Computed values

Task: estimate the BEEF-vdW result for monoclinic ZrSn2S4Se2 (C2/m, No. 12) (remark: doubtful: it includes the strain energy of another functional's geometry).
Answer: formation energy from the elements -0.74 eV atom⁻¹

Task: estimate the GGA-PBEsol result for MgCd4Se2Te3 (R3m).
Answer: θ_D^el 170.4 K

Q: What does DFT-LDA give for a neutral Sn interstitial in monoclinic calcium indium tin telluride CaIn2SnTe4 (P2/m, No. 10) (periodic cell with 32 atoms)?
A: The DOS within ~0.4 eV of E_F is 0.385 states/eV per atom.

Q: What does SevenNet-l3i5 (machine-learned potential) give for the monoclinic Bi2InS4Cl(010) surface (C2/m, No. 12) (slab thickness = 9.7 Å)?
A: The surface energy γ is 0.39 J/m2.

Q: What does r²SCAN give for hexagonal Lu-Ni-Pd-Pb compound Lu3NiPd2Pb3 (P-6, No. 174)?
A: The formation energy from the elements is -0.63 eV atom⁻¹.

Task: estimate the r²SCAN result for the (100) surface of CdHgZnS3 (P21) (6.0 Å film).
Answer: theoretical smallest direct gap 2.360 eV

Task: estimate the r²SCAN+D3(BJ) result for a 2D sheet of monoclinic ordered In0.25Ga0.75Te0.5Se0.5 (Cm, No. 8) (2L).
Answer: cleavage energy 0.25 J/m2

Task: estimate the r²SCAN result for a neutral Al vacancy in Y3Au2Al (P4/mmm) (24-atom cell).
Answer: DOS within ~0.4 eV of E_F 0.637 states/eV per atom

Q: What does r²SCAN give for Ga substituting for In in Pd2Au3In (Fddd) (25% Ga)?
A: The lattice parameter a is 5.803 Å, the cell parameter along the b axis is 8.024 Å, the length of lattice vector c is 17.30 Å, the average distance from the dopant site to its 12 nearest neighbors is 2.839 Å and the lattice volume change on a per-atom basis is -1.112 %.

Task: estimate the r²SCAN result for the (110) surface of Ir3Rh5 (P4/mmm) (9.5 Å film).
Answer: mean nearest-neighbour distance 2.624 Å, slab thickness between the outermost nuclei 7.513 Å and minimum interatomic distance 2.601 Å

Task: estimate the r²SCAN+D3(BJ)-ATM result for a Si substitutional on Ga (site 3 of 4) in hexagonal ordered GaSe0.25S0.75 (P-6m2, No. 187) (site fraction 1/32).
Answer: energy of substitution 1.99 eV

Q: What does SevenNet-0 (machine-learned potential) give for monoclinic copper iridium sulfide CuIrS2 (P21/m, No. 11)?
A: The arithmetic mean of the Voigt and Reuss shear moduli is 18.88 GPa, the Young's modulus (Voigt–Reuss–Hill average) is 53.37 GPa, the Poisson's ratio (Hill) is 0.414, the polycrystalline longitudinal sound velocity is 4.252 km s⁻¹, the transverse elastic wave velocity in the polycrystal is 1.632 km s⁻¹ and the θ_D^el is 207.5 K.

Q: What does PBEsol+DMFT give for monoclinic Co-Ni compound CoNi5 (P2/m, No. 10)?
A: The largest screened d-shell local moment in the paramagnetic phase is 1.175 Bohr magnetons, the instantaneous d-shell moment (maximum over sites) is 1.721 Bohr magnetons and the m*/m_band is 2.405.

Task: estimate the PET-OMat-S (machine-learned potential) result for a neutral Al-on-Y antisite defect in tetragonal Y-Rh-Al compound YRhAl5 (P4/mmm, No. 123) (vs. pure elements, 56 atoms/cell).
Answer: defect formation enthalpy ΔH_f 2.98 eV

Q: What does r²SCAN give for a Si substitutional on Ga in orthorhombic Ba-Pt-Ga compound Ba2Pt5Ga4 (Fmmm, No. 69) (site fraction 1/12)?
A: The lattice parameter a is 5.763 Å, the cell parameter along the b axis is 10.34 Å, the length of lattice vector c is 15.23 Å, the average distance from the dopant site to its 5 nearest neighbors is 2.439 Å and the lattice volume change on a per-atom basis is -0.147 %.

Task: estimate the GGA-PBEsol result for monoclinic barium niobium oxide Ba2Nb2O7 (C2/m, No. 12).
Answer: frequency of the lowest Γ-point optical mode (negative values denote imaginary frequencies) 58.49 cm-1

Task: estimate the HSE result for an Ag substitutional on Ir (4-fold site) in tetragonal magnesium titanium iridium boride Mg2TiIr5B2 (P4/mbm, No. 127) (site fraction 1/20).
Answer: energy of substitution 2.73 eV

Task: estimate the rev-vdW-DF2 result for the (110) surface of Mg2LaPd (Cmcm) (11.9 Å film).
Answer: workfunction 3.71 eV

Task: estimate the PET-OMat-S+D3(BJ) (machine-learned potential) result for a neutral missing Ga atom (site 1 of 2) in triclinic MgGa2Se2Te2 (P1, No. 1) (vs. pure elements, 35 atoms/cell).
Answer: defect formation enthalpy ΔH_f 2.74 eV

Task: estimate the r²SCAN result for the rhombohedral CdAl4Sb4S(11-20) surface (R3m, No. 160) (slab thickness = 6.5 Å).
Answer: E_vac − E_VBM 5.25 eV

Task: estimate the vdW-DF-cx result for a neutral Pt interstitial in tetragonal Pt-Al-Sn compound Pt5AlSn (P4/mmm, No. 123) (vs. pure elements, 28 atoms/cell) (remark: doubtful: it includes the strain energy of another functional's geometry).
Answer: defect formation enthalpy ΔH_f 0.30 eV

Task: estimate the GGA-PBEsol result for a 2D sheet of calcium thallium bromide CaTlBr3.
Answer: E_vac − E_VBM 6.41 eV

Task: estimate the GGA-PBEsol result for K substituting for Ca in Ca2Nb2O7 (Fd-3m) (1 in 8).
Answer: total magnetic moment per cell 1 Bohr magnetons and largest local magnetic moment (spin contribution) 0.368 Bohr magnetons

Task: estimate the MACE-MPA-0 (machine-learned potential) result for a neutral Hf vacancy (next to 9 Ag and 1 Pd) in Hf2PdAg3 (P4mm) (24-atom cell, from the pure elements).
Answer: defect formation enthalpy ΔH_f 1.26 eV